DFT results

bare rutile TiO2(110), surface Ti atom (bonded to 4 O, and to 2 F of the adsorbate; 1.2 Å below the adsorbate-free surface's top heavy atom; Ti-O 1.82 to 2.00 Å, Ti-adsorbate F 1.87 to 2.13 Å) beside reacted MoF6 (split into F4MoO (with O from the slab, on O and Ti) and 2 × F (on Ti)), coverage 0.87 per nm²; r2SCAN ΔSCF on r2SCAN+rVV10 geometries (remark: its lab check passed, but had no case like this; other products may be lower; less sure, as electrons probably drifted into a level that the hole pulls down; less sure for a transition metal in a compound); core-level Ti 2p3/2 binding-energy shift (relative to the substrate's own line) 0.50 eV; final-state (screening) part of the Ti 2p3/2 shift (relative to the substrate's own line) 0.16 eV
bare TiN(100), surface Ti atom (bonded to 5 N, and to Cl of the adsorbate; 0.1 Å above the adsorbate-free surface's top heavy atom; one of 2 alike) beside reacted SOCl2 (split into OS (on Ti) and 2 × Cl (on Ti)), coverage 0.86 per nm²; PBEsol ΔSCF on r2SCAN+rVV10 geometries (remark: its lab check passed, but had no case like this; other products may be lower); core-level Ti 2p3/2 binding-energy shift (relative to the substrate's own line) 0.49 eV